At the transition-state theory on r2SCAN+rVV10 (no better than guessing on published processes) level, the initial uptake of MoCl5 after the inhibitor (dimethylamino)trimethylsilane (100 Pa; a layer with a one-molecule gap in each cell wherever it stays, which leaves bare Al2O3 with none) on bare Mo(110) versus bare amorphous Al2O3 (precursor at 10 Pa) (remark: this method missed its lab check on sticking probabilities; first steps on ideal surfaces, not a film's selectivity; one patch of a glass that a learned potential made; this approach missed its lab check on selectivity; uptake on Mo(110) may be too high; uptake on bare Al2O3 may be too high) shows a log10 of the uptake rate on Mo(110) over that on bare Al2O3 (250 °C) of 0.0, a log10 of the uptake rate on Mo(110) over that on bare Al2O3 (400 °C) of 0.0 and a log10 of the uptake rate on Mo(110) over that on bare Al2O3 (550 °C) of 0.0.